First-principles data

DFT-r2SCAN predicts that hexagonal Pr7 Pt3 (P63mc, No. 186) has a formation enthalpy of -0.80 eV per atom.
r²SCAN+rVV10 gives orthorhombic Cd1 Mg2 S3 (Cmc21, No. 36) a formation enthalpy of -1.37 eV per atom.
DFT-r2SCAN predicts that monoclinic Ag1 In1 Se3 Zn1 (Cm, No. 8) has a formation enthalpy of -0.62 eV per atom.
r²SCAN+U gives monoclinic Mn1 O6 Si2 Zn1 (P21/c, No. 14) a formation enthalpy of -2.62 eV per atom.
DFT-r2SCAN gives orthorhombic Hf1 N5 Sc4 (Immm, No. 71) a formation enthalpy of -2.19 eV per atom.
r²SCAN+rVV10 predicts that monoclinic As1 Sb2 Se2 (C2/m, No. 12) has a formation enthalpy of -0.05 eV per atom.
DFT-r2SCAN gives orthorhombic Ca1 O4 Sc2 (Cmcm, No. 63) a formation enthalpy of -3.68 eV per atom.
DFT-r2SCAN gives orthorhombic Cu1 P1 Pt1 Se2 (Cmc21, No. 36) a formation enthalpy of -0.44 eV per atom.
DFT-r2SCAN predicts that hexagonal B1 Na1 Pt3 (P6/mmm, No. 191) has a formation enthalpy of -0.51 eV per atom.
DFT-r2SCAN gives orthorhombic Cu5 Pd4 (Immm, No. 71) a formation enthalpy of -0.09 eV per atom.
r²SCAN+rVV10 predicts that tetragonal Ca1 Hg2 Te4 Zn1 (I-4, No. 82) has a formation enthalpy of -0.57 eV per atom.
r²SCANh gives tetragonal Mg15 P32 Pb1 Sn16 (I-4, No. 82) a formation enthalpy of -0.38 eV per atom.